Calculated properties

Task: estimate the the Bethe-Salpeter equation (on r2SCAN's bands, from G0W0's gap) result for Cs2Be2O3 in P21/c (gap: G0W0).
Answer: calculated photon energy of the first bright exciton (counted from G0W0's gap) 5.38 eV